Calculated properties

formula  system  theory  remark  b(⁹¹Zr) (axial hf coupling, A∥ = a + 2b) [MHz]
monoclinic zirconia  La atom occupying a Zr lattice site, charge +2, spin 3/2, about C1 symmetry, nucleus: Zr with 7 O at 2.01 to 2.35 Å, 6.66 Å from the atom with the most spin  PBEsol on HSE06 geometries  a lower, rearranged state exists; the isotropic part lacks core polarization  -0.54